First-principles data

Calculations on threefold-coordinated Si atom bonded to two Si and one O, close to the HfSiO₄/Si(001) interface (0.7 Å into the Si from interface 1, the upper (001) face of Si against HfSiO4, total charge -1, reaction: Si-H → H in one of that atom's back bonds) with r2SCAN meta-GGA (remark: one path at one site in one model; a carrier stays in the bands, so the reacting atoms have another charge; the same calculation in HSE06 missed its lab check) yield a barrier for the forward reaction of 1.93 eV.
With r2SCAN meta-GGA, we obtain for an As dangling-bond defect (Ga2In back-bonded) in the near-interface region of the Al₂O₃/In₀.₅Ga₀.₅As(110) stack (1.1 Å into the In0.5Ga0.5As from interface 2, the lower (110) face of In0.5Ga0.5As against Al2O3, total charge 0, reaction: As-H → bare As + H on a nearby anion) (remark: one path at one site in one model; an end point may not be fully relaxed; more than one step, with one saddle converged; the path dips below its start; not checked against measurements) a barrier for the forward reaction of 0.89 eV.
Calculations on a regular C-O bond near the SiO₂/4H-SiC(11̄00) interface (0.4 Å into the amorphous SiO2 from interface 1, total charge 0, reaction: C-O + H2 → C-H + H-O) with HISS (remark: one path at one site in one model; may include a change elsewhere in the stack; not checked against measurements) yield a barrier for the forward reaction of 2.75 eV, an ETS − EFS of 4.41 eV and an energy of the final state relative to the initial state of -1.67 eV.
With r2SCAN meta-GGA, we obtain for a Si3≡Si• dangling bond near the SiO₂/Si(001) interface, model 3 (0.8 Å into the Si from interface 2, total charge 0, reaction: Si• + HF → Si-F + H) (remark: one path at one site in one model; the released atom ends up bonded, not free; not checked against measurements) a barrier for the forward reaction of 1.04 eV.
With r2SCAN+rVV10, we obtain for an O vacancy near the interface of SiO₂ on Si₀.₅Ge₀.₅(001) at its own lattice constant (0.1 Å into the Si0.5Ge0.5 from interface 1, total charge 0, reaction: Si-Si + H2 → Si-H + H-Si) (remark: one path at one site in one model; the reactants have a lower arrangement; not checked against measurements) a barrier for the forward reaction of 1.45 eV and an energy of the final state relative to the initial state of -0.26 eV.
Calculations on a Si dangling bond (backed by three Si, a centre of the Pb family) near the interface of SiO₂ on Si₀.₇₅Ge₀.₂₅(110) pseudomorphic to Si (0.7 Å into the Si0.75Ge0.25 from interface 2, total charge 0, reaction: Si• + HF → Si-F + H) with RPBE (remark: one path at one site in one model; the released atom ends up bonded, not free; not checked against measurements) yield a barrier for the forward reaction of 0.79 eV, an ETS − EFS of 1.13 eV and an energy of the final state relative to the initial state of -0.34 eV.